Formula & Space group & Theory & Result \\
\hline
Cd₃PI₂Cl & Pm, No. 6 & r2SCAN+SOC & valence-band spin splitting Δv 0.00 meV; spin-splitting parameter α of the valence band 0.06 eV Å; energy separation of the spin-split conduction bands 4 meV; conduction-band spin-splitting coefficient α 0.29 eV Å \\
Li₂Ca₃Cl₈ & Cmce, No. 64 & r2SCAN+rVV10 shifted to the HSE06 gap & index of refraction along a at a wavelength of 589 nm 1.67; n (E ∥ b, λ = 589 nm) 1.65; refractive index along the c axis at 589 nm 1.66 \\